When one H2 molecule in amorphous SnO₂ network (at one cell's bottleneck, in a ring of 5 Sn and 5 O atoms, centred 1.66 Å from the nearest atom of the undisturbed glass, closest contact H to O 1.70 Å) is calculated with transition-state theory on r2SCAN+rVV10 (remark: not checked against measurements; a learned potential made the glass; for the intact gas, which may also react with the glass; uncertain by an order of magnitude or more; a real film may be far more permeable), the decimal logarithm of the permeability P (mol m⁻¹ s⁻¹ Pa⁻¹) of that simulation cell in the dilute-gas limit at 25 °C is -38.8, the decimal logarithm of the permeability P (mol m⁻¹ s⁻¹ Pa⁻¹) of that simulation cell in the dilute-gas limit at 200 °C is -29.5 and the decimal logarithm of the permeability P (mol m⁻¹ s⁻¹ Pa⁻¹) of that simulation cell in the dilute-gas limit at 400 °C is -24.8.

We ran LDA on r2SCAN+rVV10 geometries on a shorted metal-ferroelectric-metal structure of Pca2_1 ZrO₂(001) with W(110) as top and bottom electrodes (8 cation planes thick, bcc W strained to fit the film, abrupt single-domain model, polarization counted from cubic fluorite, with 1/2 O added and 1/2 H added for each outermost cation at its top interface) (remark: not checked against measurements; such voltages were far off in lab checks, mostly with the wrong sign) and found that its V_bi at D = 0 (top electron barrier minus bottom) is -0.29 V.

We ran RPBE on r2SCAN geometries on calcium impurity atoms dissolved in tetragonal Ti₂N [P4₂/mnm] (rich limits set by the pure elements or spontaneous vacancies, ignoring other compounds) (remark: the same calculation in r2SCAN missed its lab check) and found that its Q (V_Ti mechanism, equilibrium, Ti-rich, from the most stable site) is 5.40 eV and its equilibrium E_a for Ti-vacancy-assisted diffusion from the ground-state site, N-rich is 3.62 eV.

We ran HSE06-D3//r2SCAN+rVV10 on pyridine adsorbed on fluorinated wurtzite ZnO(0001), with 5.6 bridging F per nm² (coverage 0.92 per nm², intact) (remark: not checked against measurements; the slab has an unscreened polarization field; a bond of the surface opens) and found that its binding energy to the surface (negative if bound) is -1.50 eV.

When gaseous MoCp2Cl is calculated with ωB97M-V//ωB97X-D3(BJ), the ground-state spin multiplicity is 2.

When the Gaᵢ-S_{O} associate in monoclinic Ga₂O₃ (charge +3, on the Ga site with 4 O at 1.84 to 1.87 Å and the O site with 3 Ga at 1.84 to 1.94 Å, atom: Ga with 4 O at 1.75 to 1.90 Å and 1 Ga at 2.60 Å, part of the defect) is calculated with DFT-r2SCAN, the ground-state Bader charge of Ga is 1.85 e.

When a 4-atom Bi cluster on β-Si₃N₄(101̄0) with 4.5 NH₂ and 4.5 NH per nm² (lowest form found, unreacted with the surface) is calculated with r2SCAN+rVV10 (remark: this method missed its lab check), the binding energy per atom relative to isolated adatoms (positive = bound) is 1.84 eV, the adatom detachment energy (one atom, final state an isolated adatom) is 2.79 eV, the cluster binding energy per atom with respect to atoms in vacuum (> 0 if bound) is 2.16 eV and the splitting energy into 2-atom + 2-atom adsorbed clusters is 2.61 eV.

We ran DFT-r2SCAN on an In atom (bonded to 6 O; to 7 O without the defect; 2.39 Å from the defect) at an O vacancy (charge +2; the missing O was bonded to 2 In and 1 Ga; nearest metals Ga at 2.1 Å, In at 2.4 Å, In at 2.4 Å, Zn at 2.9 Å and In at 3.5 Å) in amorphous multicomponent oxide with In, Ga and Zn cations in a mole ratio of 10:1:1 (remark: such values missed their lab check, which had only other elements; a learned potential made the glass; the sign means little, as η is near 1) and found that its C_Q (e²qQ/h) of ¹¹⁵In is -207 MHz and its asymmetry parameter η of the electric field gradient tensor is 0.93.

We ran RPBE//r2SCAN+rVV10 on the reaction O-H* + Co(iPr-amd)2 → O-Co(iPr-amd)* + HiPr-amd (first ligand exchange; iPr-amd = N,N'-diisopropylacetamidinato) on silanol-terminated SiO₂(101) in the α-cristobalite structure, α_OH = 4.9 OH/nm² (single silanols only) (1.63 nm² cell) (remark: r2SCAN+rVV10 missed its lab check on barriers; a spin crossing wasn't calculated) and found that its E_TS − E(separated reactants) is 1.10 eV, its barrier for the back reaction of the adsorbed products is 0.50 eV and its overall energy barrier including desorption (largest rise from any state to a later one) is 1.10 eV.

When the aqueous oxidation of the Ge-Ge bond of GeH-Ge at a corner of a ten-atom cage cut from germanium and capped with H, as on a (111) face (a cluster model of germanium) by HO2⁻ (3 further explicit waters, etchant at 1 mol/L, multistep oxidation) is calculated with r2SCAN-D4/SMD//B3LYP-D4 (remark: this method missed its lab check; ωB97M-V's barriers for Ge and SiGe are far above those from measured etch rates), the ΔG‡(25 °C, largest rise from reactants or any earlier minimum) is 86.5 kJ/mol and the decadic logarithm of the Eyring–Polanyi rate per bond in s⁻¹ at 25 °C with etchant at 1 mol dm⁻³ is -2.4.

We ran DD-r2SCAN on the Hᵢ-C_{O} associate in corundum (Al₂O₃) (net spin 1 μB at charge 0 and 0 μB at charge -1) and found that its transition level ε(1-/0) measured from the VBM is 4.80 eV and its transition level ε(1-/0) measured down from the CBM is 5.35 eV.

When gaseous ZrCpCl3 (name: trichloro(cyclopentadienyl)zirconium) is calculated with binary-encounter-Bethe (BEB) theory on G0W0 levels//ωB97X-D3(BJ) (remark: not checked against measurements), the electron-impact TICS at 10 eV is 0.0158 Å², the electron-impact TICS at 12 eV is 0.737 Å², the electron-impact TICS at 15 eV is 4.12 Å², the electron-impact TICS at 20 eV is 10.2 Å², the electron-impact TICS at 30 eV is 18.4 Å² and the electron-impact TICS at 50 eV is 24.8 Å².